zinc blende boron monophosphide (F$\bar{4}$3m, #216), (110) surface plane, 16.0 Å thin film / r²SCAN / E$_{vac}$ − E$_{VBM}$: 5.7 eV
C$_4$SnZr$_3$ (P$\bar{4}$3m, #215) / PET-OMAD-S (machine-learned potential) / isotropic shear modulus μ (Hill approximation): 39.64 GPa / VRH Young's modulus: 108.8 GPa / maximum phonon frequency at Γ (simulation cell): 670.1 1/cm / excess enthalpy over a mechanical mixture of F$\bar{4}$3m ZrC and F$\bar{4}$3m SnC: 65.46 meV/atom
AsNi$_2$Sb (P$\bar{6}$m2, #187), (11$\bar{2}$0) surface plane, 7.5 Å thin film / GGA-PBEsol / surface energy γ: 1.1 J/m^2
PbTi2SnO6 (P4mm), F substituting for O (1-fold site), 16.7% F / LDA+U (remark: doubtful: the cell isn't fully relaxed) / net magnetic moment of the simulation cell (spin only): 1 μB / largest local magnetic moment (spin contribution): 0.829 μB
Al$_2$As$_2$GaP (P3m1, #156), neutral V$_{\mathrm{As}}$ (next to 4 Al), (0001) biaxial strain ε = +1.5% (indexed on the ordered crystal's axes), 24 atoms per cell / GGA-PBE / average outward displacement of the defect's nearest neighbors: -0.180 Å / max. displacement of host atoms: 0.458 Å
Cd$_5$S$_2$SeTe$_2$ (Cm, #8), neutral S$_{\mathrm{i}}$, 30-atom simulation cell / HSE / theoretical largest energy gap near the Fermi level: 1.065 eV / theoretical occupied-unoccupied gap: 1.065 eV
N-phase sodium metaniobate, (11$\bar{2}$0) surface plane, 10.8 Å thin film / MACE-MPA-0 (machine-learned potential) / surface energy γ: 0.8 J/m^2
Al$_2$N$_4$NbO$_2$Ta (P1, #1), neutral V$_{\mathrm{N}}$ (site 4 of 4), 30-atom simulation cell / GGA-PBE / average outward displacement of the defect's nearest neighbors: -0.096 Å / max. displacement of host atoms: 0.156 Å
β-NOTa (P2$_1$/c, #14), (001) surface plane, 7.7 Å thin film / GGA-PBE / E$_{vac}$ − E$_{VBM}$: 6.8 eV
Zn2Cd2S2SeTe (Pm) / Stillinger-Weber (force field) / excess enthalpy over a mechanical mixture of Pm Cd$_4$S$_2$SeTe and Pm Zn$_4$S$_2$SeTe: 11.23 meV/atom
Ge$_5$Si (Imm2, #44) / PBE0@PBE / theoretical E$_g$ (direct): 1.772 eV
Ge$_2$Si$_3$ (Imm2, #44), Ga$_{\mathrm{Ge}}$ (site 2 of 4), substitution level 1/12 / rev-vdW-DF2 (remark: doubtful: it includes the strain energy of another functional's geometry) / ΔE$_{sub}$: 0.4 eV